First-principles data

Crystal, Symmetry, Method, Calculated band gap E_g [eV]
FeNi3Ag, "Cmcm, no. 63", MGGAC, 0.00